DFT results

1. Ti5VC6 [No. 12], element: C, hole: whole: r2SCAN, with a whole hole first inflection point of the C K-edge with a full core hole 281.8 eV, C K-edge first-peak energy with a full core hole 284.9 eV, X-ray absorption cross section at the first maximum of the carbon K edge in the full-core-hole approximation 2.598 Mb, position of the carbon K-edge absorption maximum in the full core-hole (FCH) approximation 284.9 eV